Computed values

Q: What does LAK on r2SCAN geometries give for a Zn atom (neighbours O at 1.90, 1.91, 2.05 and 2.07 Å; nearest metal Ga at 2.81 Å; 2.26 Å from the defect) at an O vacancy (charge +1; the missing O was bonded to 1 Ga and 2 Zn; nearest metals Ga at 1.6 Å, Zn at 1.8 Å, Zn at 2.3 Å, Ga at 3.1 Å and Ga at 3.5 Å) in amorphous oxide of Ga and Zn in the atomic ratio 1:1 (remark: a learned potential made the glass; this form is never the stable one in HSE06)?
A: The net s spin on the atom (in its PAW sphere) is -0.003 electrons, the net p spin on the atom (in its PAW sphere) is -0.002 electrons and the net d spin on the atom (in its PAW sphere) is 0.009 electrons.

Task: estimate the r²SCAN result for an In atom (neighbours O at 2.06, 2.10, 2.13, 2.18 and 2.23 Å; H at 2.30 Å; nearest metal Ga at 2.90 Å; 2.3 Å from the defect) at interstitial H (charge 0; as H on metal; nearest metals In at 2.3 Å, In at 2.5 Å, In at 2.6 Å, Ga at 2.7 Å and In at 2.8 Å) in low-density a-InGaZnO4 (ρ = 4.75 g/cm³) (remark: a learned potential made the glass; the structure isn't a minimum in HSE06; this form is never the stable one in HSE06).
Answer: net s spin on the atom (in its PAW sphere) -0.008 electrons, net p spin on the atom (in its PAW sphere) -0.002 electrons and net d spin on the atom (in its PAW sphere) 0.007 electrons

Q: What does HSE06 on r2SCAN geometries give for an In atom (neighbours O at 2.06, 2.08, 2.11 and 2.22 Å; H at 2.09 Å; nearest metal Zn at 3.06 Å; 2.09 Å from the defect) at interstitial H (charge 0; as H on metal; nearest metals Zn at 1.8 Å, Zn at 1.8 Å, In at 2.1 Å, Zn at 2.9 Å and In at 3.5 Å) in a-InGaZnO (In:Ga:Zn = 5:1:6) (remark: a learned potential made the glass; the structure isn't a minimum in HSE06; this form is never the stable one in HSE06)?
A: The net s spin on the atom (in its PAW sphere) is -0.007 electrons, the net p spin on the atom (in its PAW sphere) is -0.003 electrons and the net d spin on the atom (in its PAW sphere) is 0.012 electrons.

Task: estimate the HSE06 on r2SCAN geometries result for an In atom (neighbours O at 2.07, 2.08, 2.10 and 2.26 Å; nearest metal Zn at 2.98 Å; 2.16 Å from the defect) at an O vacancy (charge +1; the missing O was bonded to 3 In; nearest metals In at 1.9 Å, In at 2.2 Å, In at 2.9 Å, Zn at 3.1 Å and Zn at 3.2 Å) in amorphous oxide of In and Zn in the atomic ratio 1:5 (remark: a learned potential made the glass; it may ionize in a larger cell; this form is never the stable one in HSE06).
Answer: net s spin on the atom (in its PAW sphere) 0.041 electrons, net p spin on the atom (in its PAW sphere) 0.041 electrons and net d spin on the atom (in its PAW sphere) 0.013 electrons

Q: What does LAK on r2SCAN geometries give for an O atom (neighbours Zn at 1.93 Å (which has 3 O), Zn at 2.02 Å (4 O), Zn at 2.05 Å (4 O), In at 2.09 Å (5 O); 2.41 Å from the defect) at interstitial H (charge 0; as H on metal; nearest metals Zn at 1.7 Å, Zn at 1.8 Å, Zn at 2.5 Å, Zn at 2.8 Å and Zn at 2.8 Å) in amorphous oxide of In and Zn in the atomic ratio 1:3 (remark: a learned potential made the glass; the structure isn't a minimum in HSE06; this form is never the stable one in HSE06)?
A: The net s spin on the atom (in its PAW sphere) is 0.002 electrons and the net p spin on the atom (in its PAW sphere) is 0.068 electrons.

Q: What does LAK on r2SCAN geometries give for an In atom (neighbours O at 2.04, 2.04, 2.06 and 2.07 Å; nearest metal Ga at 3.26 Å; 4.85 Å from the defect) at an O vacancy (charge +1; the missing O was bonded to 1 In, 1 Ga and 1 Zn; nearest metals Ga at 1.9 Å, Zn at 2.4 Å, In at 2.5 Å, Zn at 2.9 Å and In at 3.5 Å) in a-InGaZnO (In:Ga:Zn = 4:2:3) (remark: a learned potential made the glass; it may ionize in a larger cell; this form is never the stable one in HSE06)?
A: The net s spin on the atom (in its PAW sphere) is 0.005 electrons, the net p spin on the atom (in its PAW sphere) is 0.001 electrons and the net d spin on the atom (in its PAW sphere) is 0.001 electrons.

Q: What does HSE06 on r2SCAN geometries give for an O atom (neighbours Ga at 1.83 Å (which has 3 O), Zn at 1.91 Å (4 O), Zn at 1.95 Å (4 O); 2.39 Å from the defect) at an O vacancy (charge +1; the missing O was bonded to 1 Ga and 3 Zn; nearest metals Ga at 1.7 Å, Zn at 1.8 Å, Zn at 2.8 Å, Zn at 2.8 Å and Zn at 3.1 Å) in amorphous oxide of Ga and Zn in the atomic ratio 1:5 (remark: a learned potential made the glass; this form is never the stable one in HSE06)?
A: The net s spin on the atom (in its PAW sphere) is 0.006 electrons and the net p spin on the atom (in its PAW sphere) is 0.050 electrons.

Q: What does LAK on r2SCAN geometries give for an O atom (neighbours Ga at 1.82 Å (which has 4 O), Ga at 1.86 Å (5 O), Ga at 2.29 Å (5 O); 2.46 Å from the defect) at an O vacancy (charge +1; the missing O was bonded to 3 Ga; nearest metals Ga at 1.7 Å, Ga at 2.0 Å, Ga at 2.8 Å, Ga at 3.1 Å and Ga at 3.4 Å) in Ga2O3 in the amorphous phase (remark: a learned potential made the glass; it may ionize in a larger cell; this form is never the stable one in HSE06)?
A: The net s spin on the atom (in its PAW sphere) is 0.008 electrons and the net p spin on the atom (in its PAW sphere) is 0.038 electrons.